Computed values

We ran r2SCAN shifted to the HSE06 gap on K3P6N11 [P4132] and found that its refractive index at long wavelengths is 1.82, its electronic permittivity is 3.30, its refractive index at 589 nm is 1.84, its Abbe number is 48, its onset of direct absorption at 1 per μm is 6.02 eV and its theoretical onset above band gap is 0.62 eV. When Ca$_{2}$CuSn [P4/mmm] is calculated with r2SCAN, the wavelength (dip in reflectance) is 420 nm and the reflectance (dip in reflectance) is 42 %.